First-principles data

Compound & Symmetry & System & Theory & Remark & Result \\
\hline
Mn-Co-Ni compound Mn₂CoNi & No. 10 & -1.2% (001) biaxial strain & r2SCAN & - & average DOS within approximately ±0.2 eV of the Fermi level 1.465 states/eV per atom; avg. Fermi velocity vF 2.813 10⁵ m/s \\
BiAsPI & No. 156 & - & PBEsol+D3 & - & average DOS within approximately ±0.4 eV of the Fermi level 0.369 states/eV per atom \\
NiSnO₂Cl₂ & - & two-dimensional crystal, +1.5% uniaxial strain along the shortest lattice vector & revPBE & - & max. atomic spin moment ms 1.566 μB; strain energy 1.542 meV/atom; uniaxial stress as force per unit width (positive for tension) 1.555 N/m \\
stannic sulfide (SnS₂) & - & two-dimensional crystal, +1% uniaxial strain along the shortest lattice vector & PBE & - & ionization potential (IP) 6.8 eV \\
Hf2ZrTiO8 & C222 & - & HSE06 & - & computed energy band gap 4.6 eV \\
rutile TaO2 & P42/mnm & - & PBE & - & average DOS within approximately ±0.2 eV of the Fermi level 0.403 states/eV per atom \\
KAuC₂N₂ & No. 148 & - & SCAN & - & computed minimum vertical band gap 3.109 eV \\
HfZrSe4 & - & sheet & HSEsol & - & electron affinity 5.0 eV \\
tin silicide (SnSi₂) & No. 139 & -0.75% (110) biaxial strain & PBEsol & - & cell length a 3.325 Å; c lattice constant 10.09 Å; density 5.207 g/cc; average nearest-neighbor distance ⟨dNN⟩ 2.658 Å; shortest Si nearest-neighbour distance 2.504 Å; longest Si bond length in the first coordination shell 2.524 Å \\
manganese rhodium antimonide (MnRhSb₆) & No. 12 & - & r2SCAN & doubtful: it includes the strain energy of another functional's geometry & formation enthalpy -0.2 eV/atom \\
Pd-Ru compound PdRu & No. 123 & - & PET-OMat-S (machine-learned potential) & - & cell volume per atom 14 Å³ per atom \\
B₂CS & No. 160 & - & PBEsol & - & cell volume per atom 9 Å³ per atom \\
Sc2In3AlN6 & Pmm2 & - & PBEsol & - & hole effective mass (harmonic mean over directions) 0.477 m0 \\
SnGeSiN₄ & No. 8 & - & PET-OMat-S+D3(BJ) (machine-learned potential) & - & isotropic shear modulus μ (Hill approximation) 161.1 GPa; Hill Young's modulus EH 388.6 GPa \\
rock-salt germanium carbide & No. 225 & - & PBEsol & - & cell volume per atom 10 Å³ per atom \\
Al₂Ge₂O₅ & No. 164 & - & r2SCAN & doubtful: the gap is so narrow that the bands may be crossed or inverted & computed minimum vertical band gap 0.589 eV \\
FeCo2NiAl8 & P4/mmm & at 4 GPa & SCAN & - & cell volume per atom 14 Å³ per atom \\
Pt₈PI & No. 81 & - & PBE & - & formation enthalpy 0.1 eV/atom \\
Fe2CoPdB4 & Pm & - & PBEsol & - & cell volume per atom 8 Å³ per atom \\
mercury zinc sulfide (Hg₂ZnS₃) & No. 156 & at the lattice parameters of Cd₂ZnS₃ & PBE & doubtful: the gap is so narrow that the bands may be crossed or inverted & computed energy band gap 0.0 eV \\
niobium vanadium nitride (NbVN₂) & No. 174 & +3% (0001) biaxial strain & PBE & - & computed energy band gap 0.0 eV \\
Ga4TeSeS2 & P3m1 & - & r2SCAN+rVV10 & doubtful: it includes the strain energy of another functional's geometry & formation enthalpy -0.6 eV/atom \\
chromium iron cobalt nitride (CrFeCo₂N₄) & No. 8 & -1.5% (001) biaxial strain & LDA & - & average DOS within approximately ±0.2 eV of the Fermi level 0.722 states/eV per atom \\
lead germanide (PbGe₉) & No. 44 & - & MS2 & doubtful: it includes the strain energy of another functional's geometry & formation enthalpy 0.1 eV/atom \\